Simulation summary

With PET-MAD-S 1.6 (machine-learned potential), we obtain for La8SbPTe6 in C2/m a mean atomic volume of 33.2 Å3/atom.
With DFT (PBEsol), we obtain for KNa2YBrCl5 in P1 a mean atomic volume of 28.4 Å3/atom.